Calculated properties

## NbNiTe$_{5}$ (No. 11)
rVV10 results
density of states within about 0.4 eV of the Fermi energy: 0.393 states/eV per atom

## Co$_{3}$Ga$_{2}$Ge$_{2}$ (No. 71), substitutional Rh on the Co site (8-fold site), 16.7% Rh
DFT-PBEsol results
unit-cell parameter a: 3.935 Å
unit-cell edge length b: 4.063 Å
unit-cell parameter c: 11.67 Å
mean dopant-site bond length (CN = 8): 2.498 Å
ΔV$_{atom}$/V$_{atom}$: 3.936 %

## Ga$_{2}$La$_{3}$Rh$_{4}$ (No. 12), neutral Rh antisite on the Ga site, 27-atom cell, from the pure elements
DFT-r2SCAN results
E$_{form}$: 0.96 eV

## AuBaSc (No. 129), (100) surface plane, 9.6 Å film
BEEF-vdW results
remark: doubtful: it includes the strain energy of another functional's geometry
specific surface energy: 0.71 J/m2

## Ta3WSe8 (Cm), sheet, 2 layers
HSE06+D3(BJ) results
work function Φ: 5.52 eV

## Pd$_{7}$Pt$_{3}$ (No. 12), (100) surface plane, 6.9 Å film
HSEsol results
calculated band gap: 0.00 eV

## HfS$_{3}$Se$_{3}$TiZr (No. 146)
DFT (LDA) results
remark: doubtful: it includes the strain energy of another functional's geometry
energy relative to the composition-weighted average of Hf$_{2}$ZrS$_{3}$Se$_{3}$ and Ti$_{2}$ZrS$_{3}$Se$_{3}$ in their R3 forms: 8.011 meV per atom

## Ga$_{2}$GeO$_{5}$ (No. 58), substitutional Be on the Ga site (6-fold site), 1 in 8
HISS results
calculated gap between the highest occupied and lowest unoccupied levels: 4.323 eV
net spin magnetic moment per cell: 1 Bohr magnetons
largest atomic spin magnetic moment: 0.766 Bohr magnetons

## La$_{2}$Mg (No. 139), substitutional Y on the La site, 1 in 18
DFT-HSE06 results
density of states within about 0.4 eV of the Fermi energy: 0.993 states/eV per atom

## Ga$_{7}$InP$_{6}$Sb$_{2}$ (No. 6), neutral In antisite on the Sb site (next to 3 Ga and 1 In), 32-atom cell
DFT-PBEsol results
calculated gap between the highest occupied and lowest unoccupied levels: 0.000 eV

## GaHfSc$_{2}$ (No. 123), (110) surface plane, 9.0 Å film
DFT-PBEsol results
specific surface energy: 1.45 J/m2

## Ca$_{3}$N$_{6}$W$_{2}$, slab cut parallel to the (101) plane, about 8 Å thick (on the ordered crystal's own axes), with As for the outermost N
DFT-HSE06 results
calculated band gap: 1.24 eV

## GeHfO$_{8}$Ti$_{2}$ (No. 8), substitutional In on the Ti site (5-fold site), 1 in 6
DFT-r2SCAN results
remark: doubtful
calculated max. energy gap near E$_{F}$: 1.936 eV

## MnSnTe$_{4}$Tl$_{2}$ (No. 121), substitutional Mg on the Tl site, 1 in 8
DFT-r2SCAN results
remark: not the ground state
net spin magnetic moment per cell: 19 Bohr magnetons
largest atomic spin magnetic moment: 4.505 Bohr magnetons

## AlFe$_{2}$Ti (No. 123), neutral O in an interstitial position, 32-atom cell
r²SCAN+rVV10 results
remark: doubtful: the cells may be in different spin or electronic states, so their differences needn't come from the stated change
density of states within about 0.4 eV of the Fermi energy: 0.487 states/eV per atom
spin polarisation in the vicinity of the Fermi level: -17.47 %
net spin magnetic moment per cell: 8.2 Bohr magnetons
largest atomic spin magnetic moment: 2.154 Bohr magnetons

## MnMoTa$_{2}$ (No. 123), (110) surface plane, 11.0 Å film
rev-vdW-DF2 results
remark: doubtful: it includes the strain energy of another functional's geometry
specific surface energy: 3.00 J/m2